Calculated properties

isolated neutral Hg–Hg atom pair, lowest state found, E(AB) − E(A) − E(B)
functional: scalar-relativistic LDA
remark: not checked against measurements
interaction energy at a separation of 1 Å: 392.3 eV
interaction energy at a separation of 1.1 Å: 254.0 eV
interaction energy at a separation of 1.2 Å: 165.6 eV
interaction energy at a separation of 1.3 Å: 109.6 eV
interaction energy at a separation of 1.4 Å: 73.29 eV
interaction energy at a separation of 1.5 Å: 48.64 eV

manganese–tellurium neutral-atom pair in isolation, lowest state found, E(AB) − E(A) − E(B)
functional: scalar-relativistic r²SCAN
remark: not checked against measurements
interaction energy at a separation of 2.2 Å: -2.411 eV

phosphorus–technetium neutral-atom pair in isolation, lowest state found, E(AB) − E(A) − E(B)
functional: scalar-relativistic PBE0
remark: not checked against measurements
interaction energy at a separation of 0.5 Å: 1202.4 eV
interaction energy at a separation of 0.6 Å: 688.5 eV
interaction energy at a separation of 0.7 Å: 420.9 eV
interaction energy at a separation of 0.8 Å: 265.0 eV
interaction energy at a separation of 0.9 Å: 166.5 eV
interaction energy at a separation of 1 Å: 102.8 eV

titanium–germanium neutral-atom pair in isolation, lowest state found, E(AB) − E(A) − E(B)
functional: scalar-relativistic ωB97M-V
remark: not checked against measurements
interaction energy at a separation of 0.25 Å: 7670.6 eV
interaction energy at a separation of 0.3 Å: 4974.4 eV
interaction energy at a separation of 0.35 Å: 3413.8 eV
interaction energy at a separation of 0.4 Å: 2440.5 eV
interaction energy at a separation of 0.45 Å: 1713.3 eV
interaction energy at a separation of 0.5 Å: 1216.0 eV

selenium–cesium neutral-atom pair in isolation, lowest state found, E(AB) − E(A) − E(B)
functional: scalar-relativistic LDA
remark: not checked against measurements
interaction energy at a separation of 2.2 Å: -0.513 eV
interaction energy at a separation of 2.4 Å: -2.034 eV
interaction energy at a separation of 2.6 Å: -2.711 eV

argon–calcium neutral-atom pair in isolation, lowest state found, E(AB) − E(A) − E(B)
functional: scalar-relativistic LDA
remark: not checked against measurements
interaction energy at a separation of 0.5 Å: 828.0 eV
interaction energy at a separation of 0.6 Å: 505.1 eV
interaction energy at a separation of 0.7 Å: 328.3 eV
interaction energy at a separation of 0.8 Å: 210.8 eV
interaction energy at a separation of 0.9 Å: 134.8 eV
interaction energy at a separation of 1 Å: 89.64 eV

barium–lutetium neutral-atom pair in isolation, lowest state found, E(AB) − E(A) − E(B)
functional: scalar-relativistic ωB97M-V
remark: not checked against measurements
interaction energy at a separation of 2.6 Å: 0.804 eV
interaction energy at a separation of 2.8 Å: 0.298 eV

tin–iodine neutral-atom pair in isolation, lowest state found, E(AB) − E(A) − E(B)
functional: scalar-relativistic PBE0
remark: not checked against measurements
interaction energy at a separation of 1.4 Å: 58.91 eV
interaction energy at a separation of 1.5 Å: 39.88 eV
interaction energy at a separation of 1.6 Å: 26.72 eV
interaction energy at a separation of 1.8 Å: 10.93 eV
interaction energy at a separation of 2 Å: 3.061 eV
interaction energy at a separation of 2.2 Å: -0.735 eV

gallium–lutetium neutral-atom pair in isolation, lowest state found, E(AB) − E(A) − E(B)
functional: scalar-relativistic ωB97M-V
remark: not checked against measurements
interaction energy at a separation of 1.4 Å: 29.60 eV
interaction energy at a separation of 1.5 Å: 19.93 eV
interaction energy at a separation of 1.6 Å: 13.48 eV
interaction energy at a separation of 1.8 Å: 6.040 eV
interaction energy at a separation of 2 Å: 2.062 eV
interaction energy at a separation of 2.2 Å: 0.015 eV

sodium–silver neutral-atom pair in isolation, lowest state found, E(AB) − E(A) − E(B)
functional: scalar-relativistic Hartree-Fock
remark: not checked against measurements
interaction energy at a separation of 0.2 Å: 9490.7 eV
interaction energy at a separation of 0.25 Å: 5829.7 eV
interaction energy at a separation of 0.3 Å: 3822.1 eV
interaction energy at a separation of 0.35 Å: 2654.7 eV
interaction energy at a separation of 0.4 Å: 1912.3 eV
interaction energy at a separation of 0.45 Å: 1385.9 eV

magnesium–rhenium neutral-atom pair in isolation, lowest state found, E(AB) − E(A) − E(B)
functional: scalar-relativistic ωB97M-V
remark: not checked against measurements; lacks spin-orbit coupling, which matters here
interaction energy at a separation of 0.9 Å: 168.4 eV
interaction energy at a separation of 1 Å: 109.9 eV
interaction energy at a separation of 1.1 Å: 72.11 eV
interaction energy at a separation of 1.2 Å: 47.35 eV
interaction energy at a separation of 1.3 Å: 31.80 eV
interaction energy at a separation of 1.4 Å: 21.97 eV

neon–bismuth neutral-atom pair in isolation, lowest state found, E(AB) − E(A) − E(B)
functional: scalar-relativistic Hartree-Fock
remark: not checked against measurements; lacks spin-orbit coupling, which matters here
interaction energy at a separation of 0.9 Å: 176.5 eV
interaction energy at a separation of 1 Å: 114.4 eV
interaction energy at a separation of 1.1 Å: 73.38 eV
interaction energy at a separation of 1.2 Å: 47.43 eV
interaction energy at a separation of 1.3 Å: 31.11 eV
interaction energy at a separation of 1.4 Å: 20.83 eV

an isolated pair of neutral Rb and Cd atoms, lowest electronic state found, relative to the separate atoms
functional: scalar-relativistic Hartree-Fock
remark: not checked against measurements
interaction energy at a separation of 2.2 Å: 4.707 eV
interaction energy at a separation of 2.4 Å: 2.990 eV
interaction energy at a separation of 2.6 Å: 1.922 eV
interaction energy at a separation of 2.8 Å: 1.237 eV
interaction energy at a separation of 3 Å: 0.791 eV
interaction energy at a separation of 3.25 Å: 0.449 eV

nickel–xenon neutral-atom pair in isolation, lowest state found, E(AB) − E(A) − E(B)
functional: scalar-relativistic LDA
remark: not checked against measurements
interaction energy at a separation of 0.7 Å: 697.9 eV
interaction energy at a separation of 0.8 Å: 421.8 eV
interaction energy at a separation of 0.9 Å: 253.5 eV
interaction energy at a separation of 1 Å: 153.3 eV
interaction energy at a separation of 1.1 Å: 94.10 eV
interaction energy at a separation of 1.2 Å: 58.52 eV

an isolated pair of neutral Nb and Hg atoms, lowest electronic state found, relative to the separate atoms
functional: scalar-relativistic ωB97M-V
remark: not checked against measurements
interaction energy at a separation of 1.4 Å: 49.94 eV
interaction energy at a separation of 1.5 Å: 33.80 eV
interaction energy at a separation of 1.6 Å: 22.98 eV
interaction energy at a separation of 1.8 Å: 10.54 eV
interaction energy at a separation of 2 Å: 4.588 eV
interaction energy at a separation of 2.2 Å: 1.755 eV

an isolated pair of neutral Zn and Re atoms, lowest electronic state found, relative to the separate atoms
functional: scalar-relativistic LDA
remark: not checked against measurements; lacks spin-orbit coupling, which matters here
interaction energy at a separation of 1.6 Å: 10.43 eV
interaction energy at a separation of 1.8 Å: 3.918 eV
interaction energy at a separation of 2 Å: 1.336 eV
interaction energy at a separation of 2.2 Å: 0.135 eV
interaction energy at a separation of 2.4 Å: -0.376 eV
interaction energy at a separation of 2.6 Å: -0.516 eV

lithium–tungsten neutral-atom pair in isolation, lowest state found, E(AB) − E(A) − E(B)
functional: scalar-relativistic LDA
remark: not checked against measurements
interaction energy at a separation of 0.125 Å: 9296.5 eV
interaction energy at a separation of 0.15 Å: 6629.3 eV
interaction energy at a separation of 0.2 Å: 3662.2 eV
interaction energy at a separation of 0.25 Å: 2218.3 eV
interaction energy at a separation of 0.3 Å: 1445.3 eV
interaction energy at a separation of 0.35 Å: 987.5 eV

sodium–scandium neutral-atom pair in isolation, lowest state found, E(AB) − E(A) − E(B)
functional: scalar-relativistic Hartree-Fock
remark: not checked against measurements
interaction energy at a separation of 0.4 Å: 1064.2 eV
interaction energy at a separation of 0.45 Å: 770.6 eV
interaction energy at a separation of 0.5 Å: 561.8 eV
interaction energy at a separation of 0.6 Å: 316.8 eV
interaction energy at a separation of 0.7 Å: 194.1 eV
interaction energy at a separation of 0.8 Å: 128.4 eV

chlorine–tellurium neutral-atom pair in isolation, lowest state found, E(AB) − E(A) − E(B)
functional: scalar-relativistic Hartree-Fock
remark: not checked against measurements
interaction energy at a separation of 2 Å: 0.114 eV
interaction energy at a separation of 2.2 Å: -1.108 eV

an isolated pair of neutral Xe and Re atoms, lowest electronic state found, relative to the separate atoms
functional: scalar-relativistic PBE0
remark: not checked against measurements
interaction energy at a separation of 0.9 Å: 508.7 eV
interaction energy at a separation of 1 Å: 326.5 eV
interaction energy at a separation of 1.1 Å: 213.2 eV

magnesium–yttrium neutral-atom pair in isolation, lowest state found, E(AB) − E(A) − E(B)
functional: scalar-relativistic ωB97M-V
remark: not checked against measurements
interaction energy at a separation of 0.2 Å: 8861.2 eV
interaction energy at a separation of 0.25 Å: 5514.1 eV
interaction energy at a separation of 0.3 Å: 3594.9 eV
interaction energy at a separation of 0.35 Å: 2457.5 eV
interaction energy at a separation of 0.4 Å: 1755.4 eV
interaction energy at a separation of 0.45 Å: 1297.9 eV

an isolated pair of neutral Fe and Se atoms, lowest electronic state found, relative to the separate atoms
functional: scalar-relativistic CCSD(T)
remark: not checked against measurements
interaction energy at a separation of 0.4 Å: 2772.6 eV
interaction energy at a separation of 0.45 Å: 1937.5 eV
interaction energy at a separation of 0.5 Å: 1401.6 eV
interaction energy at a separation of 0.6 Å: 792.5 eV
interaction energy at a separation of 0.7 Å: 469.7 eV
interaction energy at a separation of 0.8 Å: 281.6 eV

sodium–gold neutral-atom pair in isolation, lowest state found, E(AB) − E(A) − E(B)
functional: scalar-relativistic Hartree-Fock
remark: not checked against measurements
interaction energy at a separation of 0.6 Å: 725.1 eV
interaction energy at a separation of 0.7 Å: 428.5 eV
interaction energy at a separation of 0.8 Å: 263.3 eV
interaction energy at a separation of 0.9 Å: 166.7 eV
interaction energy at a separation of 1 Å: 107.6 eV
interaction energy at a separation of 1.1 Å: 70.05 eV

selenium–lead neutral-atom pair in isolation, lowest state found, E(AB) − E(A) − E(B)
functional: scalar-relativistic PBE0
remark: not checked against measurements; lacks spin-orbit coupling, which matters here
interaction energy at a separation of 1.1 Å: 151.7 eV
interaction energy at a separation of 1.2 Å: 97.29 eV
interaction energy at a separation of 1.3 Å: 62.78 eV
interaction energy at a separation of 1.4 Å: 40.26 eV
interaction energy at a separation of 1.5 Å: 25.22 eV
interaction energy at a separation of 1.6 Å: 15.04 eV